Simulation summary

1. Co3Sn4 (space group R-3m), (0001) surface, 8.8 Å film: HSE06 hybrid DFT (remark: doubtful: it includes the strain energy of another functional's geometry) surface formation energy 0.82 J/m²
2. K$_2$CuNbSe$_4$(010) (space group #70), 13.4 Å film: BEEF-vdW (remark: doubtful: it includes the strain energy of another functional's geometry) surface formation energy 0.28 J/m²
3. hcp aluminium(10$\bar{1}$1), 15.3 Å film: rev-vdW-DF2 (remark: doubtful: it includes the strain energy of another functional's geometry) surface formation energy 0.95 J/m² [experimental value: Al (Fm-3m): mean surface energy = 0.98 J/m² (crystal-vapor)]
4. CdSiN2 (space group I-42d), (110) surface, 13.5 Å film: PET-OMAD-S (machine-learned potential) surface formation energy 1.90 J/m²
5. Pb$_2$Sn$_4$S$_3$Se$_3$(10$\bar{1}$0) (space group #164), 10.8 Å film: DFT-LDA (remark: doubtful: it includes the strain energy of another functional's geometry) surface formation energy 0.57 J/m²
6. Ni$_6$In$_2$SnSb(11$\bar{2}$0) (space group #187), 4.1 Å film: PET-OMat-S (machine-learned potential) surface formation energy 1.00 J/m²
7. Y$_3$Ru$_2$Zn(110) (space group #123), 9.6 Å film: r2SCAN+SOC (remark: doubtful: it includes the strain energy of another functional's geometry) surface formation energy 1.46 J/m²
8. TaNb$_4$Mo$_5$(110) (space group #123), 6.8 Å film: r2SCAN meta-GGA surface formation energy 2.88 J/m²
9. Hf$_2$PdCu(110) (space group #123), 9.2 Å film: SCAN+rVV10 (remark: doubtful: it includes the strain energy of another functional's geometry) surface formation energy 1.99 J/m²
10. TaMo$_3$(001) (space group #129), 12.7 Å film: PET-OMAD-S (machine-learned potential) surface formation energy 3.86 J/m²
11. CaIrGa$_4$(001) (space group #51), 13.8 Å film: r2SCAN meta-GGA surface formation energy 1.07 J/m²
12. In4SbTe3 (space group I4/mmm), (100) surface, 12.3 Å film: DFT-LDA (remark: doubtful: it includes the strain energy of another functional's geometry) surface formation energy 0.41 J/m²
13. MnRuNiAl(110) (space group #216), 6.2 Å film: MACE-MPA-0 (machine-learned potential) surface formation energy 1.94 J/m²
14. RhAg8 (space group I4/mmm), (001) surface, 8.1 Å film: PET-OMAD-S (machine-learned potential) surface formation energy 1.27 J/m²
15. Ga$_2$PBi(110) (space group #122), 10.4 Å film: r2SCAN meta-GGA surface formation energy 0.57 J/m²
16. Y5InSe4 (space group I4/m), (001) surface, 8.7 Å film: HSE06 hybrid DFT (remark: doubtful: it includes the strain energy of another functional's geometry) surface formation energy 0.59 J/m²